First-principles data

## tetragonal ReTiO4 (I41md)
r2SCAN+U results
density: 7.59 g/cm³
energy above competing phases: 89 meV/atom

## monoclinic Ag6TiLa (C2/m)
r2SCAN meta-GGA results
formation energy: -0.12 eV per atom

## monoclinic Sn2ZnCdSb4 (Pc)
r2SCAN+rVV10 results
density: 5.72 g/cm³
energy above competing phases: 7 meV/atom
cohesive energy: 2.70 eV/atom
states at Fermi level: 0.00 per eV per atom

## hexagonal WSi (P-6m2)
r2SCAN meta-GGA results
shear modulus: 122 GPa
Young's modulus: 311 GPa

## orthorhombic Mn2TeCl2 (Ibam)
r2SCAN+rVV10 results
bulk modulus: 24 GPa

## tetragonal Fe3Ta (P4/mmm)
r2SCAN meta-GGA results
formation energy: 0.00 eV per atom

## tetragonal Al12V3Hf (P42/mnm)
r2SCAN meta-GGA results
calculated band gap: 0.00 eV

## monoclinic Ru3MnSi4 (P21)
r2SCAN meta-GGA results
remark: the magnetic order is undecided
largest atomic moment: 2.87 μB
size of the spin polarisation at Fermi level: 59 %
lead of parallel spins over the best other order: 0.0 meV per magnetic atom

## trigonal Al3C (P-3)
r2SCAN meta-GGA results
formation energy: -0.04 eV per atom

## Th2Mn3Al (R-3m), (11-23) surface
r2SCAN meta-GGA results
surface energy: 1.40 J/m²

## half-Heusler MgCuSb (F-43m), (110) surface
DFT (PBEsol) results
work function: 4.01 eV

## monoclinic V2MgCuO6 (P2/c)
r2SCAN+U results
volume: 10.9 Å³ per atom

## triclinic InSc3LaN5 (P1)
r2SCAN meta-GGA results
formation energy: -1.55 eV per atom

## triclinic AlInCu2Se2S2 (P1)
HSE06 hybrid DFT results
calculated least direct gap: 1.73 eV
calculated band gap with spin-orbit coupling: 1.71 eV

## orthorhombic iron sesquisulfide (Fe2S3) (Cmc21)
r2SCAN+rVV10 results
volume: 20.7 Å³ per atom

## monoclinic SnTi2O5 (C2/c)
r2SCAN+rVV10 results
formation energy: -2.87 eV per atom

## monoclinic molybdenum oxide dichloride (MoOCl2) (C2/m)
r2SCAN+rVV10 results
remark: the magnetic order is undecided
magnetic moment: 0.00 μB per atom

## NaCaP (P-62m)
LAK results
formation energy: -0.85 eV per atom

## triclinic Cr5LiSi8O24 (P-1)
r2SCAN+U+rVV10 results
bulk modulus: 56 GPa

## tetragonal BeCu2SiTe4 (I-42m)
r2SCAN+rVV10 results
bulk modulus: 62 GPa

## tetragonal NiSc2Ca (P4/nmm)
r2SCAN meta-GGA results
remark: the magnetic order is undecided
largest atomic moment: 0.06 μB
magnetisation: 0.01 T
size of the spin polarisation at Fermi level: 2 %

## monoclinic PaFeAcSrO6 (Pc)
r2SCAN+U results
mass that the first step gives off as O2: 1.1 %

## triclinic WHf2O7 (P-1)
r2SCAN meta-GGA results
magnetic moment: 0.00 μB per atom

## TiTcO4 (P-421m)
r2SCAN+U results
formation energy: -2.53 eV per atom